NH₂-terminated α-cristobalite SiO₂(101) (4.9 NH₂/nm²), HfCl4 adsorbed, A = 1.63 nm² per cell; r2SCAN+rVV10 (remark: the slab has a lower form; the surface is metastable, as it has a lower form); change in the cell's dipole moment on adsorption (positive if its positive end points outward) -1.05 e Å; zero-point correction to the adsorption energy 0.06 eV; harmonic entropy of adsorption (250 °C, 1 bar) -185 J/(mol K)
non-crystalline HfO₂ with 6.7 surface OH groups per square nanometer, (3-aminopropyl)triethoxysilane adsorbed, A = 1.19 nm² per cell; r2SCAN+rVV10 (remark: one patch of a glass that a learned potential made); change in the cell's dipole moment on adsorption (positive if its positive end points outward) 0.74 e Å; zero-point correction to the adsorption energy 0.13 eV; harmonic entropy of adsorption (250 °C, 1 bar) -252 J/(mol K)
pristine Ru(0001), MoOF4 adsorbed, A = 1.01 nm² per cell; r2SCAN+rVV10 (remark: the adsorbed molecule has a nearly broken bond); change in the cell's dipole moment on adsorption (positive if its positive end points outward) -0.46 e Å; change in work function on adsorption 0.78 eV; zero-point correction to the adsorption energy -0.01 eV; harmonic entropy of adsorption (250 °C, 1 bar) -184 J/(mol K)
amorphous Si₃N₄ with surface densities of 4.3 NH₂ and 4.3 NH per nm², SnCl4 adsorbed, A = 1.16 nm² per cell; r2SCAN+rVV10 (remark: one patch of a glass that a learned potential made; the slab has a lower form); change in the cell's dipole moment on adsorption (positive if its positive end points outward) -1.42 e Å; zero-point correction to the adsorption energy 0.07 eV; harmonic entropy of adsorption (250 °C, 1 bar) -190 J/(mol K)
non-crystalline Al₂O₃ with 7.2 surface OH groups per square nanometer, H2 adsorbed on a full inhibitor layer of methanesulfonic acid (bound by MeSO3H + OH* → CH3SO3* + H2O; 3.6 per nm²), A = 1.11 nm² per cell; r2SCAN+rVV10 (remark: one patch of a glass that a learned potential made; the reference surface relaxed to a lower form; the slab has a lower form); change in the cell's dipole moment on adsorption (positive if its positive end points outward) -0.01 e Å; zero-point correction to the adsorption energy 0.06 eV; harmonic entropy of adsorption (250 °C, 1 bar) -73 J/(mol K)
bare TiN(100), 3-hexyne adsorbed, 1.16 nm² cell; r2SCAN+rVV10; change in the cell's dipole moment on adsorption (positive if its positive end points outward) -0.06 e Å; change in work function on adsorption 0.08 eV; zero-point correction to the adsorption energy -0.01 eV; harmonic entropy of adsorption (250 °C, 1 bar) -186 J/(mol K)
bare W(110), H2O adsorbed on a full inhibitor layer of acetylacetone (enol) (bound by Hacac → C5H7O2* + ½ H2; 2.7 per nm²), 1.48 nm² cell; r2SCAN+rVV10; change in the cell's dipole moment on adsorption (positive if its positive end points outward) 0.05 e Å; change in work function on adsorption -0.05 eV; zero-point correction to the adsorption energy 0.11 eV; harmonic entropy of adsorption (250 °C, 1 bar) -159 J/(mol K)
pristine Cu(111), H2 adsorbed on a full inhibitor layer of methanesulfonic acid (bound by MeSO3H → CH3SO3* + ½ H2; 5.4 per nm²), A = 1.48 nm² per cell; r2SCAN+rVV10; change in the cell's dipole moment on adsorption (positive if its positive end points outward) 0.03 e Å; change in work function on adsorption -0.04 eV; zero-point correction to the adsorption energy 0.16 eV; harmonic entropy of adsorption (250 °C, 1 bar) -119 J/(mol K)
Si(100)-2×1:H, with a single H on every dimer atom, methoxo(methyl)bis(methylcyclopentadienyl)hafnium adsorbed, A = 1.18 nm² per cell; r2SCAN+rVV10; change in the cell's dipole moment on adsorption (positive if its positive end points outward) 0.31 e Å; zero-point correction to the adsorption energy 0.01 eV; harmonic entropy of adsorption (250 °C, 1 bar) -208 J/(mol K)
pristine Mo(110), H2 adsorbed on a full inhibitor layer of diethyl sulfide (bound by Et2S → C2H5S* + C2H5*; 2.6 per nm²), A = 1.54 nm² per cell; r2SCAN+rVV10 (remark: the reference surface relaxed to a lower form); change in the cell's dipole moment on adsorption (positive if its positive end points outward) 0.00 e Å; change in work function on adsorption 0.01 eV; zero-point correction to the adsorption energy 0.03 eV; harmonic entropy of adsorption (250 °C, 1 bar) -53 J/(mol K)